Formula; Case; Functional; Remark; a_iso(¹¹B) [MHz]; Axial part b of the boron-11 hyperfine tensor (where A∥ = a + 2b) [MHz]
hexagonal BN; B-site Be next to B-site Al, at the measured lattice, charge 0, spin 1/2, about C1 symmetry, nucleus: B with 3 N at 1.41 to 1.44 Å, 1.41 Å from the atom with the most spin; r2SCAN on HSE06 geometries; in a test radical the isotropic part was over 25% off the all-electron value; -26.7; 3.18